When gaseous Li(tfac) (tfac: trifluoroacetylacetonato) is calculated with PBE0-D3(BJ), the r(Li-O) between the central atom and the ligand is 1.781 Å, the intrinsic atomic orbital charge on the central Li is 0.88 e and the Q$_{Bader}$ of the central Li is 0.91 e.